formula & symmetry & theory & result \\
\hline
rhombohedral Tl$_{2}$Ti(IO$_{3}$)$_{6}$ & No. 148 & r2SCAN & electron density-of-states effective mass 8.0 m0; N$_{c}$ at 300 K 5.7e+20 cm⁻³; energy difference between the first and second conduction bands 0.00 eV; hole effective mass m$_{h}$* 3.9 m0; m$_{h}$* (DOS) 6.8 m0; effective density of states for holes at T = 300 K 4.4e+20 cm⁻³ \\
trigonal lead gadolinium iodide (PbGd$_{2}$I$_{2}$) & No. 164 & r²SCAN+rVV10 & electron density-of-states effective mass 1.1 m0; N$_{c}$ at 300 K 3.1e+19 cm⁻³; energy of the next same-spin conduction band above the lowest conduction band 0.85 eV; hole effective mass m$_{h}$* 0.93 m0; m$_{h}$* (DOS) 2.0 m0; effective density of states for holes at T = 300 K 7.1e+19 cm⁻³ \\